Computed values

formula, symmetry, system, theory, remark, result
amorphous SiO2 of low density, -, "reaction Si-O + H2 → Si-H + H-O of one molecule with one Si-O bond, at one 1.61 Å bond picked as typical, with the attacked Si bonded to 4 O, and the leaving O to 2 Si at an angle of 146° to the bond, at the transition state", r2SCAN+rVV10, the glass is a bond-switching model; the attacked bond doesn't fully break, wavenumber of the imaginary mode with the remaining glass immobilised 1000 1/cm; Si(attacked)–O(leaving) distance 1.80 Å; Si–H distance (attacked atom to the molecule's attacking atom) 1.63 Å; H···H distance (attacking atom of the molecule to transferred atom) 1.18 Å; d(O_leaving–H_transferred) 1.11 Å
hydroxylated α-Al2O3(0001) surface with 15.3 bridging OH groups per nm², -, "band of the O-H stretch of OH bonded to two Al (3 modes per cell) at the reacting site after the step O-H* + (O)2MoF4* → (O)3MoF3* + HF (earlier: MoF6 binds at O-H and loses F as HF, then the grafted group loses F as HF to another O-H), simulation cell of 1.4 nm²", DFT-PBEsol, the product may have lower forms, bond length averaged over the stretching bonds 0.972 Å
Nb5/Rh(111), -, "best structure from the search, no reaction with the substrate", r2SCAN+rVV10, this method missed its lab check; the program warned about an electronic state; the slab's magnetism may be an artefact, "−E_form per atom of the adsorbed cluster, relative to isolated adatoms (positive = stable) -0.26 eV; binding energy of one atom to the rest of the adsorbed cluster, relative to an isolated adatom (positive if bound) -0.08 eV; E_f/atom, referenced to the bulk metal 0.19 eV; average binding energy per atom of the supported cluster, free-atom reference (positive = bound) 6.57 eV; energy cost of dividing into two surface-bound clusters with 3 and 2 atoms -0.11 eV"
β-Si3N4, -, "Rh interstitial, charge -2, spin 1/2, about C3h symmetry, nucleus: Si with 4 N at 1.72 to 1.74 Å, 6.05 Å from the atom with the most spin, mean of 6 alike", r2SCAN on HSE06 geometries, this charge is never the stable one, integrated spin magnetization in the atom's Voronoi volume 0.001 electrons
LiF(100) slab, -, "reaction Li(SCH3)* → Li vacancy + Li(SCH3)(g) at a top Li atom (originally bonded to 5 F), cell area 1.18 nm²", RPBE//r2SCAN+rVV10, not checked against measurements, desorption energy (E_des) of the etch product 2.28 eV
outward diffusion of H at the stepped Ru(10-15) surface, -, "the most weakly bound atom of an adsorbed layer of 9.9 H atoms/nm² (10 per cell), with the others left on the surface, from its most stable site up to 2.15 Å deep to that on the surface", r2SCAN+rVV10 on rescaled rev-vdW-DF2 geometries, not checked against measurements, overall classical barrier height (ZPE excluded) 0.35 eV
the reaction SiH3N(CH3)2* → N(CH3)2* + SiH3* on Ni/Si-terminated NiSi(111) precovered with 1.3 iPr-amd per nm², -, "1.54 nm² cell, iPr-amd: N,N'-diisopropylacetamidinate", optB88-vdW//rev-vdW-DF2, "the same calculation in rev-vdW-DF2 missed its lab check on clean surfaces' barriers; only an estimate, as no saddle converged", energy of the activated complex relative to the reactant in the gas phase -0.48 eV
surface reaction NH3* → NH2* + H* over Ir(111) at a Me-amd coverage of 2.5 per nm², -, "1.61 nm² cell, Me-amd: N,N'-dimethylacetamidinate", rev-vdW-DF2, this method missed its lab check on clean surfaces' barriers, activation barrier relative to the adsorbed reactant 1.07 eV; reverse activation barrier from the separately adsorbed products 0.91 eV
Al-terminated NiAl(100) with an adlayer of CH3C, -, A = 1.0 nm², r2SCAN+rVV10//rev-vdW-DF2, not checked against measurements; the surface itself rearranges, "mean formation energy per adsorbate at 9.0 per nm², against CH4(g) and H2(g) 2.44 eV"
aqueous cleavage of the Si-B bond of SiH2(OH)-BH3⁻ (a cluster model of boron-doped silicon) by F⁻ with NH4⁺, -, "3 additional explicit water molecules, 1 M preassociated etchant, direct pathway without adduct formation", LC-ωPBE-D3(BJ)/SMD//B3LYP-D4, this method missed its lab check; the change with temperature is unreliable, decadic logarithm of the Eyring–Polanyi rate per bond in s⁻¹ at 80 °C with the pre-formed etchant complex at 1 mol dm⁻³ -7.3
gas-phase oxidative addition Mo(EtCp)2 + CH3CH2I → Mo(C2H5)(EtCp)2I, -, -, ωB97X-D3(BJ), -, entropy of reaction at 298 K and 1 bar -213.5 J/(mol K); change in zero-point energy on reaction 14.6 kJ mol⁻¹
zinc-blende InP, F-43m, "C on P's site next to P on In's site, charge -1, C3v symmetry, local vibrational mode: the 4th highest of 6, in a phonon gap", DFT-r2SCAN, "its lab check passed, but had no case like this", ν_harm 222 1/cm; harmonic vibrational wavenumber after ¹²C → ¹³C isotopic substitution of the defect's C 222 1/cm
one nitrogen atom introduced into the amorphous Ru37Ta37N26 structure, -, ensemble average over cells, r2SCAN on a learned potential's geometries, "exchange with the host's own atoms wasn't searched, and may be easier; a learned potential made the glass", average site-to-site jump length along the minimum-barrier percolating pathway 1.5 Å
hexagonal GaN, -, "Sn substituting for Ga paired with Mn substituting for Ga, M_tot = 4 μ_B at q = +1, M_tot = 5 μ_B at q = 0", DD-r2SCAN + one-dimensional multiphonon theory with HSE06 coupling, "from an extrapolated curve; such values missed their lab check badly, and real capture can be far faster", "direct multiphonon hole capture cross-section at 300 K, charge state 0 1.4e-17 cm²"
zinc-blende GaAs, -, "S substituting for As paired with antisite As on the Ga sublattice, charge state +1, C_3v symmetry", DFT-r2SCAN, -, "average S–Ga bond length (3 bonds of the defect S, 64-site supercell, single k-point) 2.355 Å; total spin magnetic moment 0 μB"
amorphous In-Ga mixed oxide with a molar In-to-Ga ratio of 1:2, -, "O atom (neighbours Ga at 1.88 Å (which has 5 O), Ga at 2.08 Å (5 O), In at 2.17 Å (5 O), In at 2.34 Å (5 O); 1.56 Å from the defect) at an O vacancy (charge +2; the missing O was bonded to 2 In and 1 Ga; nearest metals Ga at 2.0 Å, In at 2.1 Å, In at 2.5 Å, In at 3.0 Å and In at 3.2 Å)", LAK ΔSCF on r2SCAN geometries, "not checked against measurements; a learned potential made the glass; without the cell's charged background, about 0.2 eV higher per unit of positive charge", ΔEB(O 1s) with respect to the pristine-film O average 0.53 eV
cubic ZnTe, -, "P substituting for Zn, charge +1, defect conc. 1E20 cm-3, w/o free-carrier scattering", r2SCAN + T-matrix and Boltzmann transport, this method missed its lab check on dopants that give free carriers; the defect's scattering is probably a little low, 300 K lattice thermal conductivity with phonon MFPs boundary-limited to 20 nm 2.26 W/m·K; 300 K lattice thermal conductivity with phonon MFPs boundary-limited to 100 nm 3.91 W/m·K; 300 K lattice thermal conductivity with phonon MFPs boundary-limited to 1000 nm 5.84 W/m·K
wurtzite AlN with Sr on 25% of the cation sites and Sn on 25% of the cation sites, -, "stress-free, one quasi-random Al24Sr12Sn12N48 cell", DFT-HSE06, the same calculation in r2SCAN+rVV10 missed its lab check, "ordinary component of the high-frequency dielectric tensor, E ⊥ c 5.13; high-frequency dielectric constant parallel to the c axis 5.26"
bare monoclinic HfO2(001), -, "F atom (in F4Mo; bonded to Mo; F-Mo 1.80 Å) of reacted MoF6 (split into F4Mo (on Hf and O) and 2 × F (on Hf)), coverage 0.95 per nm²", r2SCAN on r2SCAN+rVV10 geometries, "the surface is metastable, as it has a lower form; other products may be lower", Bader atomic charge q(F) in the electronic ground state -0.52 e
an N vacancy near the interface of SiO2 on Si3N4 (model 2), -, "0.4 Å into the amorphous SiO2 from interface 2, at a site bonded to 3 Si", DFT-r2SCAN, one site in one model; includes a wider rearrangement of the stack; the defect moves or rebonds away from this site; the same calculation in HSE06 missed its lab check, effective correlation energy U_eff at charge state 0 -0.87 eV
isolated slab with 6 metal-atom layers built from bulk P42/nmc ZrO2 in the (101) orientation, -, "indexed using lattice parameters 3.6, 3.6 and 5.2 Å, nothing adsorbed, 1 Zn-for-Zr substitution(s) with 1 O vacancy per 45 Å² cell, dopants at the film center", one-shot HSE06 on r2SCAN+rVV10 orbitals and geometries, not checked against measurements; the doped film is only metastable; the k-mesh can miss a band edge, ionization potential (IP) at the face with the higher vacuum level 7.90 eV; ionization energy of the surface with the lower vacuum level 7.61 eV; E_vac − E_CBM at the surface with the higher vacuum level 2.46 eV; χ (surface with lower E_vac) 2.17 eV; computed band gap Eg (counting any surface states) 5.4 eV
wurtzite Al0.67Sc0.33N co-doped with Ca (4.17% of cation sites) and Hf (4.17% of cation sites), -, "stress-free, Al28Sc16Hf2Ca2N48 SQS supercell, one configuration, monodomain", DFT-PBEsol, not checked against measurements, "piezoelectric coefficient e33 2.80 C/m²; piezoelectric coefficient e31 -0.75 C/m²; piezoelectric coefficient e15 -0.26 C/m²; effective thin-film piezoelectric coefficient e31,f -2.99 C/m²"
[WO2(C6H5O3)(OH)2]- in aqueous media, -, "distorted octahedral, singlet, ligand bound by 1 carbonyl O and 1 phenolic O; ligand, in any protonation state: maltolate", ωB97M-V/SMD//B3LYP-D4 with no outer waters, -, "Wiberg bond order from W to the ligand's phenolic O 0.41; WBI(W–O), ligand carbonyl 0.23; lowest tungsten–oxido Wiberg bond order 1.57; highest W–oxo Wiberg bond order 1.60; Wiberg index W_W–OH 0.69"
ordered Mg0.25Zn0.75Se, "P-43m, cubic", "O interstitial, chemically ordered alloy", DFT-r2SCAN, the spin is unsure; a lower state may be missing, "unpaired electron count at charge +1 1; unpaired electron count at charge 0 0.0; unpaired electron count at charge -2 0.0; on-site magnetic moment of O in the +1 charge state, integrated over the PAW sphere 0.11 μB"